First-principles data

Compound; Symmetry; System; Theory; Remark; Surface energy γ [J m-2]
Ru₂FePb(110) surface; Fm3̄m, No. 225; thickness t = 4.4 Å; r2SCAN; doubtful; 1.32
PtNiGe₂(100) surface; Pmn2₁, No. 31; thickness t = 3.6 Å; MACE-MPA-0 (machine-learned potential); -; 0.92
MgSiO₃(001) surface; C2/m, No. 12; thickness t = 11.1 Å; PBE; -; 1.44
rutile-type NiF₂(001) surface; -; thickness t = 7.7 Å; MACE-MPA-0 (machine-learned potential); -; 1.38